First-principles data

crystal	space group	system	method	result
Sb2(NH3)O3	P31m	-	r2SCAN+rVV10	mass density 4.26 g/cm^3; formation energy ΔE$_{cp}$ relative to the most competing phases 63 meV atom⁻¹; crystal binding energy relative to isolated atoms 3.79 eV/atom
orthorhombic Au$_{2}$GeS$_{3}$	Cmc2$_{1}$	-	r2SCAN	total magnetic moment per atom 0.0 μB/atom
orthorhombic PbPdO$_{2}$	Imma	-	HSE06	computed min. direct gap 1.41 eV
monoclinic VO$_{2}$F	Cc	-	at 0 K, r2SCAN	maximum r$_{ij}$^S 99.10 pm/V; maximum clamped electro-optic figure of merit n³r 1374.1 pm/V; max. n³r^S/ε (ε parallel to the field) 45.75 pm/V
monoclinic LuNbO$_{4}$	P2/c	-	r2SCAN, of the electrons alone, at long wavelengths	optical refractive index 2.167; n$_{max}$ − n$_{min}$ 0.077
tetragonal CaPtSi$_{3}$	I4mm	-	r2SCAN	mass density 6.03 g/cm^3; formation energy ΔE$_{cp}$ relative to the most competing phases 12 meV atom⁻¹; crystal binding energy relative to isolated atoms 5.04 eV/atom; density of states at the Fermi energy 0.27 per eV per atom
trigonal LiYSe$_{2}$	P3m1	-	r2SCAN+rVV10	computed min. direct gap 3.17 eV
orthorhombic LiSr$_{2}$PdH$_{5}$	Pmmm	-	r2SCAN+rVV10	total magnetic moment per atom 0.0 μB/atom
tetragonal KAlS$_{2}$	I$\bar{4}$2d	-	r2SCAN	total magnetic moment per atom 0.0 μB/atom
sodium tin bromide	#173	-	r2SCAN+rVV10	total magnetic moment per atom 0.0 μB/atom
tetragonal MgHfCr$_{4}$Ga$_{2}$	P4/mmm	-	r2SCAN+rVV10, averaged at 300 K	average effective mass of holes 0.96 m_0
orthorhombic Na$_{2}$MgGeO$_{4}$	Pmn2$_{1}$	temperature: 300	Boltzmann equation in PET-MAD, on a structure that the potential relaxed and DFT didn't	relative weight of the Wigner coherence term in κ$_{lat}$ at 300 K (BTE with an ML interatomic potential) 3 %; MLIP-BTE ratio of four-phonon to total scattering for heat-conducting modes at T = 300 K 6 %; Λ$_{50}$ at 300 K (phonon BTE, MLIP) 47.9 nm
monoclinic ordered K$_{0.5}$Na$_{0.5}$AsH$_{2}$	C2	start: r²SCAN	GW (G0W0@r2SCAN)	computed band gap E$_{g}$ 4.1 eV
hexagonal Zr$_{5}$Ge$_{3}$B	P6$_{3}$/mcm	-	r2SCAN, at 300 K with vibrations	vibrationally corrected r²SCAN volume at 300 K 18.18 Å³ per atom
trigonal Ba$_{3}$H$_{4}$S$_{5}$	P$\bar{3}$m1	-	a calculation of effective masses (r2SCAN on HSE06+D3's structure, without spin-orbit coupling)	hole effective mass in the lightest direction 1.95 m_0; largest principal effective mass of holes 11.63 m_0; vertical energy spacing from the valence band edge to the next band below 0.00 eV; minimum energy separation to the next conduction band for states near the CBM 0.49 eV; minimum energy spacing between the highest and second-highest valence bands near the band edge 0.00 eV
hexagonal CaTlGa	P$\bar{6}$m2	-	r2SCAN	enthalpy of formation -0.5 eV/atom
monoclinic Li$_{2}$HgSe$_{2}$	C2/m	-	r2SCAN+rVV10	V/N 22 Å³ per atom
rhombohedral Li$_{5}$Al$_{6}$H$_{4}$	R$\bar{3}$m	-	r2SCAN	total magnetic moment per atom 0.0 μB/atom
tetragonal LaCoIn$_{5}$	P4/mmm	-	r2SCAN	V/N 23 Å³ per atom
Fe2Se3	Cc	-	r2SCAN	largest principal effective mass of holes 2.533 m_0; vertical energy spacing from the valence band edge to the next band below 0.35 eV
tetragonal NbCo$_{2}$Si$_{2}$	I4/mmm	-	PBEsol	intrinsic resistivity at 300 K 14 μΩ·cm
Rb2MgGeCl6	R-3	-	r2SCAN+rVV10	V/N 26 Å³ per atom
Tl4ZnBr2Cl4	Pmn21	-	r2SCAN+rVV10	mass density 6.05 g/cm^3; formation energy ΔE$_{cp}$ relative to the most competing phases 11 meV atom⁻¹; crystal binding energy relative to isolated atoms 2.94 eV/atom
cubic Zr$_{4}$CN$_{3}$	Pm$\bar{3}$m	-	r2SCAN, for the best-conducting or the mean polarisation	energy of the first plasmon for the polarisation of highest conductivity or averaged over polarisations 2.61 eV
cubic Pd$_{6}$Tl$_{2}$B	Fm$\bar{3}$m	wavelength: 633, thickness: 10	PBEsol, for the best-conducting or the mean polarisation	energy of the first plasmon for the polarisation of highest conductivity or averaged over polarisations 20.05 eV
orthorhombic PtSnSe	Pca2$_{1}$	-	r2SCAN	V/N 21 Å³ per atom
Bi2TeBr	R-3m	-	HSE06	computed min. direct gap 0.05 eV
hexagonal LiPdH$_{2}$	P6$_{3}$/mmc	-	r2SCAN	mass density 5.29 g/cm^3; density of states at the Fermi energy 0.098 per eV per atom
rhombohedral ScTiN$_{2}$	R$\bar{3}$m	-	r2SCAN	mass density 4.86 g/cm^3; formation energy ΔE$_{cp}$ relative to the most competing phases 7 meV atom⁻¹; crystal binding energy relative to isolated atoms 6.63 eV/atom; density of states at the Fermi energy 0.25 per eV per atom
SrZnOS	P63mc	-	r2SCAN	high-frequency dielectric constant 4.39; lowest optical phonon frequency ω$_{opt}$(Γ) 64 cm^-1; highest optical phonon frequency for q → 0 including the nonanalytic term 618 cm^-1; mean wavenumber of the polar vibrational modes 213 cm^-1
orthorhombic URuB$_{4}$	Cmmm	-	r2SCAN	largest site-resolved magnetic moment 1.53 Bohr magnetons; magnetic polarization J 0.00 T; absolute DOS spin polarization at E$_{F}$ 0.0 %; energy of the lowest non-ferromagnetic order relative to the ferromagnetic state -5 meV per magnetic atom
tetragonal AgCuI$_{2}$	I$\bar{4}$2d	-	HSE06	computed min. direct gap 2.43 eV